MgTaN₂ (I4₁/amd, tetragonal) | hybrid DFT (HSE06) (remark: doubtful: it includes the strain energy of another functional's geometry) | formation enthalpy: -1.2 eV atom⁻¹
MgZn₂Se₃ (I4̄m2, tetragonal), (100) surface plane, 8.1 Å film | HSE03 | computed lowest direct band-gap energy E_dir: 2.934 eV
Zr₂In (C2/m, monoclinic) | r2SCAN+rVV10 | formation enthalpy: -0.3 eV atom⁻¹
Ca2ZnGa6 (C2/m) | hybrid DFT (HSE06) (remark: doubtful: it includes the strain energy of another functional's geometry) | formation enthalpy: -0.3 eV atom⁻¹
YRhSb (F-43m) | N12 | mean atomic volume: 22 A^3/atom
HgGeSe (P2₁/m, monoclinic), (010) surface plane, 5.9 Å film | DFT (r2SCAN) | surface energy: 0.3 J m⁻²
NaBa₂O₆I (I4/mmm, tetragonal), oxygen-site sulfur, 1 in 18 | DFT-PBEsol | substitution energy: 2.9 eV
YPo (Fm3̄m, cubic) | LDA+SOC | mean density of states in a window of roughly ±0.4 eV centred on E_F: 0.729 states/eV per atom
Mg₂Hg₄S₂Te₃Se (Cm, monoclinic) | MACE-MPA-0 (machine-learned potential) | mean atomic volume: 31 A^3/atom
InSn₃ (I4/mmm, tetragonal), (100) surface plane, 9.3 Å film | DFT (r2SCAN) (remark: doubtful) | workfunction: 4.2 eV
Be12W (I4/mmm), neutral H interstitial, 52-atom cell | DFT-PBEsol | mean density of states in a window of roughly ±0.4 eV centred on E_F: 0.162 states/eV per atom
Sc₃WHf₃N₈ (R3̄m, rhombohedral) | MACE-MPA-0 (machine-learned potential) | formation enthalpy: -1.6 eV atom⁻¹
In₅Al₃P₈ (Cm, monoclinic) | DFT (r2SCAN) | lattice parameter a: 27.57 Å | lattice constant b: 4.048 Å | unit-cell parameter c: 7.010 Å
ScSe2 (P-1), sheet, 3 layers | DFT (r2SCAN) (remark: doubtful) | electron effective mass: 0.86 m₀
CsCl-type LaTl, (110) surface plane, 11.1 Å film | hybrid DFT (HSE06) | workfunction: 3.0 eV
InGa6P2As5 (Cm), neutral As vacancy (site 4 of 5), 42-atom cell | DFT (r2SCAN) | mean outward displacement of first-shell atoms from the defect site: -0.177 Å | displacement d_max of the most displaced host atom: 0.529 Å